First-principles data

compound	case	functional	remark	result
amorphous InGaZnO4 of low density (4.75 g/cm³)	O atom (neighbours Zn at 1.87 Å (which has 3 O), In at 2.09 Å (5 O), In at 2.10 Å (5 O)), defect-free, quenched sample 4, 1 eV broadening, energy scale calibrated to ZnO's measured peak	LAK with a full core hole on r²SCAN geometries	not checked against measurements; a learned potential made the glass	O K-edge XANES peak height (absolute cross section, peak 1 of 4) 0.93 Mb; X-ray absorption cross-section σ at the 2nd of 4 O K-edge peaks 0.75 Mb; σ_abs at the 3rd of 4 O K-edge peaks 0.61 Mb; O K-edge NEXAFS peak height (absolute cross section, 4th of 4 peaks) 0.59 Mb
amorphous In-Ga-Zn oxide (In:Ga:Zn = 1:1:4)	O atom (neighbours Ga at 1.84 Å (which has 3 O), Zn at 1.96 Å (4 O), In at 2.07 Å (6 O); 3.0 Å from the defect) at an O vacancy (charge 0; the missing O was bonded to 1 Ga and 2 Zn; nearest metals Zn at 1.5 Å, Ga at 1.6 Å, Zn at 1.8 Å, Zn at 3.4 Å and In at 3.6 Å), 1 eV broadening, energy scale calibrated to ZnO's measured peak	LAK with a full core hole on r²SCAN geometries	not checked against measurements; a learned potential made the glass	O K-edge XANES peak height (absolute cross section, peak 1 of 3) 0.73 Mb; X-ray absorption cross-section σ at the 2nd of 3 O K-edge peaks 0.84 Mb; σ_abs at the 3rd of 3 O K-edge peaks 0.44 Mb